Within r²SCAN, WRe [Fd-3m] is found to have a ΔE_f of 0.11 eV atom⁻¹.